First-principles data

Task: estimate the r2SCAN+rVV10 result for C12H14N4NiO6 (No. 2).
Answer: effective hole mass 13° away from the [01−1] direction 9.8 m_e and effective hole mass 19° away from the [1−1−1] direction 13 m_e

Q: What does r2SCAN give for Nb1 O5 Pa1 (No. 17)?
A: The effective hole mass parallel to a is 0.98 m_e, the c-axis hole effective mass is 2.2 m_e and the b-axis hole effective mass is 40 m_e.

Q: What does r2SCAN+rVV10 give for Dy1 Ho1 Se4 Tl2 (No. 10)?
A: The hole effective mass mh* normal to the (001) plane is 0.16 m_e, the effective hole mass parallel to a is 0.45 m_e and the b-axis hole effective mass is 0.45 m_e.

Task: estimate the r2SCAN+rVV10 result for Bi1 Cs1 Se2 (No. 160).
Answer: hole effective mass in the ab plane 1.3 m_e and c-axis hole effective mass 4.2 m_e

Q: What does r2SCAN+rVV10 give for Cl6 Na1 Sn1 Tb1 (No. 163)?
A: The hole effective mass in the ab plane is 0.75 m_e and the c-axis hole effective mass is 0.73 m_e.

Q: What does r2SCAN+rVV10 give for C12H16K2MgN12O16 (No. 12)?
A: The hole effective mass at 9 degrees from the crystallographic a direction is 7.4 m_e.

Task: estimate the r2SCAN result for Hg1 Np1 O6 Sc1 (No. 149).
Answer: hole effective mass in the ab plane 4.4 m_e and c-axis hole effective mass 2.4 m_e

Q: What does r2SCAN+rVV10 give for Ag3 Se4 V1 (No. 31)?
A: The effective hole mass parallel to a is 0.51 m_e, the b-axis hole effective mass is 0.51 m_e and the c-axis hole effective mass is 1.2 m_e.

Q: What does r2SCAN+rVV10 give for InSiSe3 (C2/m)?
A: The b-axis hole effective mass is 0.53 m_e, the hole effective mass at 3° from the normal to the bc plane is 0.80 m_e and the hole effective mass at 3° from the c axis is 4.6 m_e.

Q: What does r2SCAN+rVV10 give for Na4GeSe4·14H2O (No. 5)?
A: The hole effective mass at 21° from the normal to the ab plane is 17 m_e and the effective hole mass 6° away from the [10−1] direction is 31 m_e.

Q: What does r2SCAN+U give for Ac1 Co1 O6 Se1 (No. 149)?
A: The hole effective mass in the ab plane is 3.5 m_e and the c-axis hole effective mass is 4.4 m_e.

Task: estimate the r2SCAN+rVV10 result for Ba2Ca2Sb2S (I4/mmm).
Answer: hole effective mass in the ab plane 0.60 m_e and c-axis hole effective mass 0.43 m_e

Q: What does r2SCAN+rVV10 give for Ce1 Cl5 H1 (No. 15)?
A: The hole effective mass at 12 degrees from the crystallographic a direction is 2.9 m_e, the b-axis hole effective mass is 10 m_e and the hole effective mass at 12° from the normal to the ab plane is 17 m_e.

Q: What does r2SCAN+U give for SrCaCo(PO4)2 (P-1)?
A: The mh* (14° from b) is 36 m_e.

Q: What does r2SCAN+rVV10 give for K3 Na1 Se4 (No. 71)?
A: The b-axis hole effective mass is 1.1 m_e, the effective hole mass parallel to a is 1.4 m_e and the c-axis hole effective mass is 3.9 m_e.

Task: estimate the r2SCAN+rVV10 result for Al1 Cl3 N1 S1 (No. 14).
Answer: hole effective mass at 15° from the normal to the ab plane 5.2 m_e, b-axis hole effective mass 11 m_e and hole effective mass at 15 degrees from the crystallographic a direction 14 m_e

Task: estimate the r2SCAN+rVV10 result for CuAs4S3Cl (Pbcm).
Answer: c-axis hole effective mass 1.1 m_e, b-axis hole effective mass 2.7 m_e and effective hole mass parallel to a 2.8 m_e

Q: What does r2SCAN+rVV10 give for RbThS2F (P21/m)?
A: The b-axis hole effective mass is 3.0 m_e, the hole effective mass at 3° from the c axis is 5.8 m_e and the hole effective mass at 3° from the normal to the bc plane is 22 m_e.

Q: What does r2SCAN+rVV10 give for C4H7NO6P2S2 (No. 2)?
A: The hole effective mass at 22° from the normal to the bc plane is 3.9 m_e, the effective hole mass 14° away from the [011] direction is 7.9 m_e and the effective hole mass 17° away from the [1−11] direction is 16 m_e.

Q: What does r2SCAN+U give for YBiFe6(BO3)8 (P2)?
A: The b-axis hole effective mass is 2.4 m_e, the hole effective mass mh* normal to the (001) plane is 3.1 m_e and the effective hole mass parallel to a is 6.0 m_e.

Q: What does r2SCAN+rVV10 give for C8H20AlNO (No. 2)?
A: The hole effective mass at 5 degrees from the crystallographic a direction is 4.8 m_e and the hole effective mass at 13° from the normal to the ab plane is 20 m_e.

Q: What does r2SCAN+U give for Ac1 Nb1 O6 V1 (No. 5)?
A: The effective mass of holes in the [10−1] direction is 3.4 m_e.

Task: estimate the r2SCAN+U result for F6 Li1 Na1 W1 (No. 15).
Answer: effective hole mass parallel to a 9.2 m_e and b-axis hole effective mass 30 m_e

Task: estimate the r2SCAN result for F6 Ga2 Mg1 (No. 15).
Answer: b-axis hole effective mass 0.84 m_e, hole effective mass at 5° from the c axis 2.5 m_e and hole effective mass at 5° from the normal to the bc plane 29 m_e